First-principles data

Cl4Cs2Yb (I4/mmm); r²SCAN; atomic volume: 35.8 Å³/atom
CaMo2O8Sr (I-4); HSE; atomic volume: 14.0 Å³/atom
Y2CoNi3Si3Ge (P-4m2); GGA-PBEsol; atomic volume: 14.6 Å³/atom
Ag2Au6In (C2/m); r²SCAN; atomic volume: 17.9 Å³/atom
CoGe4Ir2PtSi4 (P2/m); mBEEF; atomic volume: 15.4 Å³/atom
CoCuSi (P-62m); r²SCAN; atomic volume: 11.4 Å³/atom
TiTa4Mo (P-1); r²SCAN; atomic volume: 17.4 Å³/atom
Mo2Pd3 (I4/mmm); PET-OMat-S (machine-learned potential); atomic volume: 15.2 Å³/atom
SSb2Te2 (R-3m); rVV10; atomic volume: 31.0 Å³/atom
AgHfNb (P4/nmm); r²SCAN+D3(BJ)-ATM+SOC; atomic volume: 18.6 Å³/atom
Al8CuRh2 (C2/m); r²SCAN+SOC; atomic volume: 14.9 Å³/atom
Ag3Cu4 (R-3m); r²SCAN; atomic volume: 14.1 Å³/atom
Ag3Ca2In2 (C2/m); PET-OMAD-S (machine-learned potential); atomic volume: 23.2 Å³/atom
FrAlGe (P4/nmm); GGA-PBEsol; atomic volume: 30.4 Å³/atom
MoPd3Se8 (R-3); SevenNet-l3i5 (machine-learned potential); atomic volume: 20.3 Å³/atom
Hg2ZnS3 (Cmc21); r²SCAN; atomic volume: 23.6 Å³/atom
KNbO9Rb2Ta2 (P3m1); r²SCAN; atomic volume: 13.2 Å³/atom
In2S4Se (I4/m); HSE; atomic volume: 25.2 Å³/atom
Sn2Si3Ge (P21); GFN1-xTB (tight binding); atomic volume: 20.6 Å³/atom
AuC2GaTi4 (P-6m2); r²SCAN; atomic volume: 13.7 Å³/atom
Ni3In2 (P63/mmc); GGA-PBEsol; atomic volume: 14.8 Å³/atom
Bi3Ga (Pm-3m); PET-MAD-S 1.6 (machine-learned potential); atomic volume: 29.1 Å³/atom
SrMg5O6 (C2/m); HSE; atomic volume: 10.7 Å³/atom
SrCa2O3 (P-3m1); HSE; atomic volume: 15.0 Å³/atom